Simulation summary

compound  space group  case  functional  remark  energy of formation [eV]
rock-salt SrO  -  neutral Sr_i defect, 32-atom cell, Sr-rich  PET-OMat-S (machine-learned potential)  -  6.72
cubic Lu4NiCd  F-43m  neutral V_Lu defect (next to 2 Ni), 24-atom cell, from the pure elements  PBEsol  -  2.67
monoclinic Ti3IrSi4  Pm  neutral V_Ti defect (site 2 of 3), 32-atom cell, from the pure elements  r²SCAN  -  1.56
tetragonal Ru2Co3Si5  P4/mmm  neutral V_Si defect (site 1 of 3), 40-atom cell, from the pure elements  PBEsol  -  0.91
fluorite-type Al2Cu  -  neutral Al_i defect, 24-atom cell, Al-rich  PBEsol  doubtful  0.92
monoclinic Ge2Si7C3  Cm  neutral V_C defect (site 2 of 3), 36-atom cell, from the pure elements  MS2  doubtful: it includes the strain energy of another functional's geometry  0.78
ScAlN2  P3m1  neutral Sc vacancy (site 4 of 4), 48-atom cell, from the pure elements  PET-OMat-S+D3(BJ) (machine-learned potential)  -  10.01
Cd3S2Se  P3m1  neutral S vacancy (site 2 of 2), 24-atom cell, from the pure elements  PBE  -  2.67